{"formula": "Mn12Fe17", "sg": "I-43m", "case": "transition: Curie", "xc": "r2SCAN disordered spins", "mean-field Curie temperature from disordered spins [K]": 1034}
{"formula": "GdNi2B2", "sg": "C2/c", "case": "transition: Curie", "xc": "r2SCAN disordered spins", "mean-field Curie temperature from disordered spins [K]": 37}